| formula | symmetry | case | method | remark | result |
|---|---|---|---|---|---|
| clean (100) surface of MgO | - | ligand transfer O* + SiF4 → O-SiF3* + F*, which hands F to a top Mg atom (originally bonded to 5 O), 1.41 nm² cell | rev-vdW-DF2//r2SCAN+rVV10 | not checked against measurements; a higher saddle may lie on the way; a lower path may exist; includes a rearrangement of the surface; the saddle covers only a later part of the step; the saddle covers only part of the step; the saddle may be that of another motion | activation barrier in the reverse direction 0.00 eV |
| amorphous Ga2O3 | - | Ga atom (bonded to 4 O; to 5 O without the defect; 2.36 Å from the defect) at an O vacancy (charge +2; the missing O was bonded to 3 Ga; nearest metals Ga at 2.4 Å, Ga at 2.5 Å, Ga at 2.7 Å, Ga at 3.1 Å and Ga at 3.7 Å) | r²SCAN | such values missed their lab check; a learned potential made the glass; includes a lasting rearrangement of the glass | ⁷¹Ga NMR quadrupolar coupling parameter C_Q 16.9 MHz; quadrupole asymmetry parameter η 0.44 |
| amorphous In-Ga-Zn oxide (In:Ga:Zn = 1:3:6) | - | Ga atom (with a share of the trapped electrons; neighbours O at 1.84, 1.87 and 1.90 Å; nearest metal In at 2.63 Å; 1.93 Å from the defect) at an O vacancy (charge 0; the missing O was bonded to 1 In, 1 Ga and 2 Zn; nearest metals In at 1.6 Å, Ga at 1.9 Å, Zn at 2.1 Å, Zn at 2.1 Å and Zn at 3.5 Å) | r²SCAN | not checked against measurements; a learned potential made the glass; with the core hole its sign may differ | initial-state Ga 1s core-level shift (CLS) from the mean Ga binding energy in the defect-free film 0.42 eV; Ga 1s binding energy shift in the initial-state approximation, relative to the same atom without the defect 0.34 eV |
| reaction SiOCH(CH3)2* → CH3CH(CH3)O* + Si* on Si/Ti-terminated C54-TiSi2(131) (axes a < b < c) | - | - | optB88-vdW//rev-vdW-DF2 | the same calculation in rev-vdW-DF2 missed its lab check | activation energy from the adsorbed reactant 0.11 eV |
| ordered Ga0.75Al0.25P | P-43m, no. 215 | substitutional gold on the aluminum site, an ordered alloy, with the pure elements as reservoirs | rev-vdW-DF2 with HSE06 band edges | not checked against measurements | formation energy for EF in the middle of the band gap 2.61 eV; stable charge state q at midgap EF -1 e |
| monoclinic hafnium oxide | P2_1/c, no. 14 | substitutional vanadium on the hafnium site, charge +2, spin 1/2, about C1 symmetry, nucleus: Hf with 7 O at 2.02 to 2.21 Å, 2.19 Å from the atom with the most spin | DD-PBE0 on HSE06 geometries | a lower, rearranged state exists | integrated spin magnetization in the atom's Voronoi volume -0.011 electrons |
| a-In-Zn-O (cation ratio In:Zn = 1:2) | - | In atom (bonded to 6 O; 2.66 Å from the defect) at interstitial H (charge +1; as a hydroxyl; nearest metals Zn at 2.4 Å, Zn at 2.5 Å, In at 2.7 Å, In at 2.7 Å and Zn at 3.0 Å) | r²SCAN | not checked against measurements; a learned potential made the glass; without the cell's charged background, about 0.2 eV higher per unit of positive charge; with the core hole its sign may differ | initial-state In 1s core-level shift (CLS) from the mean In binding energy in the defect-free film -0.03 eV; In 1s binding energy shift in the initial-state approximation, relative to the same atom without the defect 0.28 eV |
| β-Si3N4(0001) with 6.0 NH2 and 6.0 NH per nm² | - | reaction N-H* + SnMe4 → N-SnMe3* + CH4 (first ligand exchange), 1.50 nm² cell | r2SCAN+rVV10 | - | TS bond length of the new H-C bond 1.60 Å; TS bond length of the new Sn-N bond 2.21 Å; TS bond length of the scissile N-H bond 1.18 Å; TS bond length of the scissile Sn-C bond 2.69 Å; lower bound on the magnitude of the unstable-mode frequency at the transition state 938 cm⁻¹ |
| Ir deposition on an Ir(100) substrate by thermal ALD with sequential exposures to Ir(CH2CHCH2)(CO)3 and then H2O | - | doses: 10 Pa for 2 s then 100 Pa for 10 s, with 5 s purges | a mean-field microkinetic model on RPBE//rev-vdW-DF2 (worse than guessing on published processes) | this model missed its lab check; the precursor already loosens a ligand as it lands; the model has no sink for the precursor's carbon, so any that stays limits growth; no sign that the precursor is stable | ALD window upper limit (scan range 50–400 °C) 400 °C |
| TiC(100)-supported Pd_6 cluster (bare support) | - | lowest form found, unreacted with the surface | r2SCAN+rVV10 | this method missed its lab check; this method wrongly makes the bulk metal magnetic | formation energy per atom relative to the bulk metal 0.44 eV |
| MoCl4* dissociation to MoCl3* + Cl* on O/Mo(321) with 10.8 O atoms/nm² | - | 1.11 nm² cell | rev-vdW-DF2 | this method missed its lab check on clean surfaces' barriers; the layer rearranges into a higher form than its reference, and a lower one may exist; it may split as it lands | activation energy from the adsorbed reactant 0.38 eV |
| a single W adatom on Cu(111) with Bi in a quarter of its top layer | - | - | r2SCAN+rVV10 | the adatom is metastable, as it's lower once it enters or rearranges the surface; functionals disagree on its spin; the added element's arrangement is assumed | energy change when the adatom swaps with a surface atom -2.332 eV |
| the reaction SiH3Cl* → SiH3* + Cl* on Si-terminated Mo3Si(110) precovered with 17.0 O per nm² | - | 1.35 nm² cell | rev-vdW-DF2 | this method missed its lab check on clean surfaces' barriers; the layer has a lower arrangement that the search missed; the barrier may be too high, as the path starts above the reactants' lowest state; the surface itself rearranges; counts from the reactant's rearranged layer; the top may be too high, as its layer is in a higher form than the reactant's; the search may have missed a lower arrangement of the layer; may include a further rebuilding of the surface; it binds differently on the clean surface | ETS(covered) − ETS(clean), both relative to the gas phase 3.85 eV |
| Si(111) with one Br on each top Si atom | - | etch step (*Si)3SiBr + Cl(g) → Si-Cl-Si, with the radical bridging the two atoms whose bond has parted (Cl• breaking the Si-Si back bond), 1.15 nm² cell | r2SCAN+rVV10 | this method missed its lab check on barriers; a higher saddle may lie on the way; a lower path may exist; any barrier to the etchant's arrival is left out; semilocal DFT tends to lower or remove radicals' barriers; the gas has taken charge in one state, which semilocal DFT tends to put too low; the saddle covers only a later part of the step | intrinsic barrier from the adsorbed state 1.11 eV |
| alpha-quartz SiO2 | P3221 | Tc on Si's site, charge +1, spin 1, about C2 symmetry, nucleus: O with 1 Si at 1.66 Å and 1 Tc at 1.80 Å, 1.8 Å from the atom with the most spin, mean of 2 alike | DD-PBE0 on HSE06 geometries | - | ¹⁷O Fermi contact term -7.72 MHz; anisotropic part b of the ¹⁷O hyperfine interaction (A∥ = a_iso + 2b) 6.44 MHz; electric quadrupole interaction constant eQV_zz/h of O-17 -5.35 MHz; integrated spin magnetization in the atom's Voronoi volume 0.124 electrons |
| Al(CH3)2 on the Al-terminated (110) surface of Al3Ta precovered with 5.7 I/nm² | - | 1.4 nm² cell | RPBE//rev-vdW-DF2 | the same calculation in rev-vdW-DF2 missed its lab check on clean surfaces; an adsorbed state may be short-lived; it binds differently on the clean surface | change in adsorption energy relative to the clean surface (positive = weaker binding) -0.52 eV |
| an Al vacancy near the interface of pseudomorphic Al0.25Ga0.75N on GaN(0001) | - | 4.2 Å into the Al0.25Ga0.75N from interface 1, the Ga face, (0001), of GaN against Al0.25Ga0.75N, at a site bonded to 4 N | HSE06 | one site in one model; this method missed its lab check | ε(-1/-2) − E_VBM, Al0.25Ga0.75N 1.99 eV; trap depth below the Al0.25Ga0.75N conduction band edge, -1/-2 transition 1.72 eV; ε(-2/-3) − E_VBM, GaN 2.13 eV; trap depth below the GaN conduction band edge, -2/-3 transition 1.08 eV; ε(-2/-3) − E_VBM, Al0.25Ga0.75N 2.30 eV; trap depth below the Al0.25Ga0.75N conduction band edge, -2/-3 transition 1.41 eV |
| amorphous oxide with a metal composition of In:Ga:Zn = 1:4:1 | - | O atom (bonded to 3 Ga; 2.74 Å from the defect) at an O vacancy holding two H (charge 0; as two H on metals; the missing O was bonded to 1 In, 1 Ga and 1 Zn; nearest metals Ga at 1.7 Å, Zn at 2.1 Å, In at 2.3 Å, Ga at 3.3 Å and Ga at 3.7 Å) | r²SCAN | such values missed their lab check; a learned potential made the glass | ¹⁷O C_Q 6.08 MHz; quadrupole asymmetry parameter η 0.13 |
| a-Ga-Zn-O (cation ratio Ga:Zn = 1:2) | - | O atom (neighbours Ga at 1.83 Å (which has 3 O), Ga at 1.88 Å (4 O), Zn at 1.96 Å (4 O); 3.01 Å from the defect) at an O vacancy holding one H (charge 0; as H on metal; the missing O was bonded to 2 Ga and 1 Zn; nearest metals Zn at 1.7 Å, Ga at 2.1 Å, Ga at 2.1 Å, Ga at 3.4 Å and Zn at 3.4 Å) | r²SCAN | not checked against measurements; a learned potential made the glass; it may ionize in a larger cell; this form is never the stable one in HSE06 | ¹⁷O isotropic hfcc -66.4 MHz; oxygen-17 principal hyperfine parameter A of smallest magnitude -58.5 MHz; principal value of A(¹⁷O) with the second-largest magnitude -58.8 MHz; principal ¹⁷O hyperfine coupling constant of largest magnitude -82.0 MHz |
| hydroxylated (0001) surface of α-Al2O3 with a bridging OH density of 15.3 nm⁻² | - | O atom (in C3H7AlO; bonded to C and Al) of the adsorbed product of the step O-H* + O-AlMe(OiPr)* → (O)2Al(OiPr)* + CH4 (earlier: AlMe2(OiPr) monomer binds at O-H and loses Me as CH4), coverage 0.73 per nm² | r2SCAN ΔSCF on r2SCAN+rVV10 geometries | its lab check passed, but had no case like this; the product may have lower forms | XPS chemical shift of O 1s from the substrate component 0.55 eV; initial-state term of ΔEB(O 1s) relative to the substrate line -0.04 eV; core-hole screening contribution to the O 1s BE shift relative to the substrate signal 0.59 eV |
| gaseous W(NtBu)2 | - | name: bis(tert-butylimido)tungsten | G0W0@ωB97X-D3(BJ)//ωB97X-D3(BJ) | not checked against measurements; spin-contaminated | IE of occupied level 13, numbered from the top with degenerate levels merged 15.6 eV; IE of occupied level 14, numbered from the top with degenerate levels merged 17.7 eV; IE of occupied level 15, numbered from the top with degenerate levels merged 22.3 eV; IE of occupied level 16, numbered from the top with degenerate levels merged 22.8 eV; IE of occupied level 17, numbered from the top with degenerate levels merged 26.6 eV |
| hydrogenated amorphous silicon carbonitride (SiCN:H) with 21% H (modelled as Si46N32C26H28) | - | reaction Si-N + H2 → Si-H + H-N of one molecule with one Si-N bond, at one 1.94 Å bond picked for a low transition state, with the attacked Si bonded to 2 N and 2 C, and the leaving N to 3 Si at angles of 103° and 144° to the bond, in the product | r2SCAN+rVV10 | the glass is a bond-switching model | Si–N distance (attacked atom to leaving atom) 3.06 Å; Si···H separation of the attacked centre and the guest molecule's attacking atom 1.45 Å; interatomic distance between the reacting molecule's attacking H and the migrating H 2.04 Å; distance between the leaving-group nitrogen and the transferring hydrogen 1.02 Å |
| a-In-Zn-O (cation ratio In:Zn = 5:1) | - | O atom (bonded to 4 In; 2.44 Å from the defect) at an O vacancy holding two H (charge 0; as two H on metals; the missing O was bonded to 3 In; nearest metals In at 2.0 Å, In at 2.3 Å, In at 2.5 Å, Zn at 2.9 Å and In at 3.4 Å) | r²SCAN | such values missed their lab check; a learned potential made the glass | ¹⁷O C_Q -1.88 MHz; quadrupole asymmetry parameter η 0.64 |
| Sr(C6H5O7)(OH)(H2O)4²⁻ ion in water solution | - | distorted square antiprismatic, singlet, ligand bound by 1 alcohol OH and 2 carboxyl O, protonated at coordinated alcohol O; ligand, in any protonation state: citrate | ωB97M-V/SMD//B3LYP-D4 with no outer waters | - | energy of the highest occupied molecular orbital -9.372 eV; ε_LUMO (orbital may be diffuse) 0.603 eV; ΔG_solv (implicit solvent) -816.1 kJ mol⁻¹; molecular dipole moment referenced to the center of mass 19.22 D |
| tetragonal (P42/nmc) ZrO2 with C on 1.56% of the anion sites and compensating vacancies on 1.56% of the O sites | - | stress-free, Zr32CO62 cell | LDA | the same calculation in r2SCAN+rVV10 missed its lab check | energy relative to the polar orthorhombic Pca2_1 phase -14.8 meV per formula unit |
| In–N bond cleavage in InCl2(H2O)-NHIn(OH)2(H2O) (a cluster model of InN) by H3PO4 in aqueous solution | - | 3 further explicit waters, etchant at 1 mol/L, a path on which the metal first binds the new group | ωB97M-V/C-PCM//B3LYP-D4 | this method missed its lab check; the change with temperature is unreliable; the metal has fewer neighbors than in many solids, so may react far more easily than its film; the metal may hold too few waters; ωB97M-V's barriers on metals are below measured ones; forms with a further bridge, which can be much lower, were left out | common logarithm of the transition-state theory (TST) rate per bond per second in 1 molar etchant at 80 °C 2.9; common logarithm of the transition-state theory (TST) rate per bond per second in 1 molar etchant at 160 °C 4.8 |
| gaseous Pt(vtms)(CO)2 | - | name: dicarbonyl(vinyltrimethylsilane)platinum | binary-encounter-Bethe (BEB) theory on Hartree-Fock orbitals with an ωB97M-V threshold | not checked against measurements | total ionization cross section at an incident electron energy of 70 eV 26.9 Å²; total ionization cross section at an incident electron energy of 100 eV 26.5 Å²; total ionization cross section at an incident electron energy of 200 eV 21.5 Å²; total ionization cross section at an incident electron energy of 500 eV 12.8 Å²; total ionization cross section at an incident electron energy of 1000 eV 7.83 Å² |
| Pt(s) formation from PtF6(g) and 3 CH3CH(CH3)OH(g) with 3 CH3C(CH3)O(g) and 6 HF(g) as by-products | - | - | ωB97M-V with measured sublimation enthalpies | this method missed its lab check | ΔHr at 298 K -9.43 eV |
| diffusion of the pair of substitutional Mo and a vacancy on Al sites along the (211) twin boundary in θ-CuAl2 | - | - | PBEsol | not checked against measurements; a lower path may exist | energy barrier to migration along [01-1] 1.49 eV; migration barrier in the plane, perpendicular to [01-1] 1.49 eV; lowest activation energy for migration along the boundary minus that in the bulk 0.19 eV; migration barrier in the easiest direction minus the bulk's, plus the segregation energy -0.64 eV |
| cleavage of the Si–O bond by aqueous HF2⁻ in the SiF3-OSi(OH)3 cluster model of SiO2 | - | 2 further explicit waters, etchant at 1 mol/L, associative path | LC-ωPBE-D3(BJ)/SMD//B3LYP-D4 | this method missed its lab check; in ωB97M-V/SMD it lies below a neighboring minimum, so is no barrier from that side | ΔG(separated reactants → H-transfer TS3) at 25 °C -34.1 kJ mol⁻¹ |
| amorphous oxide with a metal composition of In:Ga:Zn = 2:3:1 | - | Zn atom (neighbours O at 1.85, 1.92, 1.99 and 2.11 Å; nearest metal Zn at 2.72 Å), defect-free, quenched sample 6 | LAK ΔSCF on r2SCAN geometries | not checked against measurements; a learned potential made the glass | Zn 2p binding energy relative to the average for zinc in the defect-free film -0.07 eV |
| the aqueous cleavage of the Si-O bond of Si(OSi(OH)3)2(OH)-OSi(OH)3 (a cluster model of SiO2) by H3PO4 | - | 3 further explicit waters, etchant at 1 mol/L, associative path | ωB97M-V/C-PCM//B3LYP-D4 | this method missed its lab check; the change with temperature is unreliable | common logarithm of the transition-state theory (TST) rate per bond per second in 1 molar etchant at 80 °C 0.4; common logarithm of the transition-state theory (TST) rate per bond per second in 1 molar etchant at 160 °C 0.2 |